Calculations on the (1 1 4) facet of TiNb₇ (#139) with DFT (LDA) yield a surface energy σ of 2.3 J m⁻².
With the study of adsorption in HSE06 (starting from r2SCAN's structures), we obtain for the (0 0 1) facet of tetragonal tungsten disilicide an oxygen adsorption energy calculated with the HSE06 hybrid functional of -0.287 eV.
With DFT (r2SCAN), we obtain for the (2 0 1) facet of Zr₂AuBe₂ (#127) a surface energy σ of 2.1 J m⁻².
With DFT (r2SCAN), we obtain for BaCuSiTe₃ (#7) a crystal density of 5.28 g/cm³, an energy relative to competing phases of 8 meV/atom and a crystal binding energy relative to isolated atoms of 3.70 eV atom⁻¹. Experimentally, BaCuSiTe3 (monoclinic) has a density of 5.444 g/cm³ (from X-ray cell).
Calculations on Hf3Cu2Ge3 (Cmcm) with r2SCAN+rVV10 yield a magnetic moment of 0.0 μB/atom.
With DFT (r2SCAN), we obtain for the (1 0 0) facet of Sc₄Mn₄Si₇ (#139) a surface energy σ of 1.7 J m⁻².
Calculations on the (1 0 3) facet of La₃Zn₄Ga₄ (#71) with DFT (r2SCAN) yield a surface energy σ of 1.2 J m⁻².
Calculations on MgCd₃S₄ (#215) with r2SCAN+rVV10 (remark: no self-trapped carrier was found) yield a STH binding energy of 0.00 eV.
With hybrid DFT (HSE06), we obtain for RbAgHfTe₃ (#11) a theoretical smallest valence-to-conduction band separation at the same k-point of 0.85 eV and a theoretical band gap with SOC of 0.66 eV.
With hybrid DFT (HSE06), we obtain for TaSb3O7 (P21) a min[E_CB2(k) − E_CB1(k)] for k near the CBM (HSE06, up to 5 eV) of 0.22 eV.
Calculations on the (001) surface of AgIn2AsTe2 (I-4m2) with r2SCAN+rVV10 yield a surface energy σ of 0.3 J m⁻².
With DFT (r2SCAN), we obtain for Gd₂O₂(CN₂) (gadolinium dioxymonocyanamide) (#164) a crystal density of 6.31 g/cm³, an energy relative to competing phases of -75 meV/atom and a crystal binding energy relative to isolated atoms of 6.73 eV atom⁻¹.
Calculations on the (112̄0) facet of Tb₅Ge₃C (#193) with DFT (r2SCAN) yield an electron work function of 3.9 eV.
Calculations on NaTaN₂ (#166) with hybrid DFT (HSE06) yield a theoretical bandgap of 2.2 eV.
With a constant relaxation time in r2SCAN with spin-orbit coupling, we obtain for sulvanite-type copper tantalum telluride (temperature: 300, doping: 20) a constant-relaxation-time thermoelectric power for 10²⁰ electrons/cm³ at room temperature of -224 μV K⁻¹ and a CRTA Seebeck coefficient α at a p-type carrier density of 10²⁰ cm⁻³ and 300 K of 104 μV K⁻¹.
Calculations on the point defect Coᵢ in Mo₅C₂ (#15) with DFT (r2SCAN) yield a binding energy (BE) of one additional Co atom of -2.91 eV, a volume change on inserting one Co atom of 11.8 Å^3 and a net cell magnetic moment change ΔM for one added Co atom of 0.00 Bohr magnetons.
Calculations on NaCl-type yttrium bismuthide with DFT-PBEsol yield a cell volume per atom of 30 Å^3/atom.
With DFT (r2SCAN), we obtain for TmAu₄ (#87) an elastic shear modulus of 35 GPa and a Young's modulus of elasticity of 98 GPa.
Calculations on Sc₃Ni₂ (#2) with DFT (r2SCAN) yield a magnetic moment of 0.0 μB/atom.
With the study of a defect (r2SCAN, against HSE06's band edges), we obtain for interstitial Al in In3Ga5O12 (Ia-3d) a formation energy of the defect with the Fermi level at mid-gap, under growth conditions that favour it of -1.36 eV and a formation energy of the interstitial with the Fermi level at midgap, referenced to the pure element of -5.00 eV.
Calculations on interstitial S in beta-Ga2Se3 (Cc) with DFT (r2SCAN) yield a binding energy (BE) of one additional S atom of -1.32 eV, a volume change on inserting one S atom of 29.8 Å^3 and a net cell magnetic moment change ΔM for one added S atom of 0.00 Bohr magnetons.
With r2SCAN+rVV10, we obtain for Ag₆SnF₁₂ (#148) a formation enthalpy of -1.7 eV atom⁻¹.
Calculations on the (2 1 1) facet of Nb₆RhPd (#200) with DFT (r2SCAN) yield a surface energy σ of 2.5 J m⁻².
Calculations on Y₄Al₃Si (#44) with DFT (r2SCAN) yield a formation enthalpy of -0.6 eV atom⁻¹.